* β-silicon nitride, point defect P_Si, charge -1, Cs symmetry: HSE06 at r²SCAN's lattice (remark: further local modes may be missing) ⟨d(P–N)⟩ over 3 N neighbors of the defect P 1.751 angstrom